Calculated properties

crystal & case & theory & remark & result \\
\hline
ScBr* → Sc* + Br* on the Al,Sc-terminated (111) face of Al3Sc & - & r²SCAN+rVV10//rev-vdW-DF2 & the same calculation in rev-vdW-DF2 missed its lab check & barrier height from the adsorbed reactant to the transition state 1.15 eV \\
freestanding (011)-oriented monoclinic ZrO2 (P21/c) thin film with a thickness of 8 cation layers & adsorbate-free (2 × 1) surface unit cell & r²SCAN+rVV10 & the same calculation in HSE06 missed its lab check; the k-mesh can miss a band edge & depth of the bulk valence band maximum below the average of the two surface vacuum levels 6.29 eV \\